Computed values

[LAK] Al3Ga2P4As in R3m, rhombohedral: hole effective mass (harmonic mean over directions) = 0.301 m_e
[PBEsol] Bi2FeAlO6 in R-3, +2% biaxial strain in the (0001) plane, other dimensions held (remark: doubtful): hole effective mass (harmonic mean over directions) = 2.217 m_e
[LDA] Cs2PbSnI6 in P4/m, tetragonal, at 2 GPa (remark: doubtful: the gap is so narrow that the bands may be inverted): hole effective mass (harmonic mean over directions) = 0.059 m_e
[PBEsol] Ta2O5 in Cmmm, orthorhombic: hole effective mass (harmonic mean over directions) = 2.181 m_e
[PBE] La2PbTiO6 in R-3, rhombohedral: hole effective mass (harmonic mean over directions) = 0.881 m_e
[PBE] MoTe2, sheet, -1% biaxial strain in its plane: hole effective mass (harmonic mean over directions) = 0.701 m_e, E(ε) − E(0) = 2.520 meV per atom, average in-plane stress (tensile positive) = -1.052 N/m
[PBE] Li2ZrMoO6 in R3: hole effective mass (harmonic mean over directions) = 2.149 m_e
[PBEsol] Cd2Zn6S6TeSe in Pm, monoclinic, +3% biaxial strain in the (100) plane, other dimensions held: hole effective mass (harmonic mean over directions) = 0.277 m_e, average of the two in-plane principal stresses (tension taken as positive) = 4.128 GPa